CdTiSb$_2$ [P3m1]
functional: DFT (PBE)
remark: doubtful
density of states within about 0.2 eV of the Fermi level: 0.400 states/eV per atom

NbSi$_3$C$_2$Ge$_2$ [Cmm2]
functional: r2SCAN meta-GGA
energy of formation: 0.27 eV per atom

Na$_2$TaNbO$_6$ [R3], +0.5% uniaxial strain parallel to [0001]
functional: DFT (PBEsol)
mean electron mass: 0.71 electron masses

Ca4SbNbS8 [C2/m]
functional: PET-OMat-S (machine-learned potential)
remark: without LO-TO splitting
top optical phonon: 362 cm⁻¹

SnSi3O8 [P3]
functional: r2SCAN meta-GGA
remark: doubtful
hole mass (harmonic mean over directions): 2.411 m_e

ScTaO4 [P-4m2], at 7.5 GPa
functional: DFT (PBEsol)
lattice constant a: 3.455 Å
lattice constant c: 5.055 Å
density: 7.977 g/cm³
mean distance to the nearest neighbour: 2.009 Å
shortest distance from Ta to its first shell of neighbours: 1.976 Å
longest distance from Ta to its first shell of neighbours: 1.976 Å

Cd2SeTe [P-4m2], +2% biaxial strain in the (001) plane
functional: DFT (PBEsol)
lattice constant a: 4.547 Å
lattice constant c: 6.086 Å
density: 5.693 g/cm³
mean distance to the nearest neighbour: 2.707 Å
shortest distance from Cd to its first shell of neighbours: 2.677 Å
longest distance from Cd to its first shell of neighbours: 2.798 Å

antifluorite Be$_2$Si, -0.5% (001) biaxial strain
functional: DFT (PBEsol)
density of states within about 0.2 eV of the Fermi level: 0.139 states/eV per atom
energy relative to the unstrained cell: 0.275 meV/atom
mean in-plane stress, positive in tension: -0.616 GPa